First-principles data

Crystal; Space group; Case; Functional; Remark; Result; experimental value
monoclinic La3LuO6; Pm; S_O (site 1 of 6), 1 in 18; HSE06; -; "calculated maximum bandgap in the neighbourhood of the Fermi energy 4.662 eV; calculated occupied-unoccupied gap 4.662 eV"; -
monoclinic ordered AlTa0.5Nb0.5O4; Cm; -; DD-RSH-CAM; -; "calculated maximum bandgap in the neighbourhood of the Fermi energy 6.974 eV; calculated occupied-unoccupied gap 6.974 eV"; -
orthorhombic CsNaTiO3; Cmcm; titanium-site vanadium, 1 in 8; DD-RSH-CAM; -; "calculated maximum bandgap in the neighbourhood of the Fermi energy 7.189 eV; calculated occupied-unoccupied gap 7.189 eV; total spin moment per cell 1 μ_B; maximum local spin moment 0.832 μ_B"; -
monoclinic ordered In0.2Ga0.4Al0.4P; Cm; V_P[0] (next to 1 Al, 2 Ga and 1 In), 30-atom cell; r2SCAN; -; "calculated maximum bandgap in the neighbourhood of the Fermi energy 0.790 eV; calculated occupied-unoccupied gap 0.000 eV"; -
PdCl2; -; two-dimensional crystal; r2SCAN; -; "calculated maximum bandgap in the neighbourhood of the Fermi energy 1.201 eV; calculated occupied-unoccupied gap 1.201 eV"; -
triclinic TlMo2O2Cl7; P-1; Tl_Mo[0] (5-fold site), 24-atom cell; CAM-B3LYP; doubtful; "calculated maximum bandgap in the neighbourhood of the Fermi energy 3.780 eV; calculated occupied-unoccupied gap 3.780 eV; total spin moment per cell 1 μ_B; maximum local spin moment 0.860 μ_B"; -
tetragonal Ga2Se3; I41md; -; LDA; -; "calculated maximum bandgap in the neighbourhood of the Fermi energy 1.538 eV; calculated occupied-unoccupied gap 1.538 eV"; Ga2Se3 (β, Cc): band gap 1.96 eV (300 K, indirect, electroabsorption)
orthorhombic ordered GaP0.75As0.125Sb0.125; Amm2; -; MS-B86bl; -; "calculated maximum bandgap in the neighbourhood of the Fermi energy 1.027 eV; calculated occupied-unoccupied gap 1.027 eV"; -
orthorhombic ordered Mg0.5Zn0.5S; Pna21; -; DSH; -; "calculated maximum bandgap in the neighbourhood of the Fermi energy 4.778 eV; calculated occupied-unoccupied gap 4.778 eV"; -
monoclinic Pb3S2Se; Cm; S_Pb[0] (site 6 of 6), 36-atom cell; DD-r2SCANH; -; "calculated maximum bandgap in the neighbourhood of the Fermi energy 0.953 eV; calculated occupied-unoccupied gap 0.953 eV"; -
rhombohedral K3ScCl6; R-3; Y_Sc, 1 in 4; HSE06; -; "calculated maximum bandgap in the neighbourhood of the Fermi energy 5.815 eV; calculated occupied-unoccupied gap 5.815 eV"; -
RbAlSbH; R3m; -; HSE06; -; "calculated maximum bandgap in the neighbourhood of the Fermi energy 2.461 eV; calculated occupied-unoccupied gap 2.461 eV"; -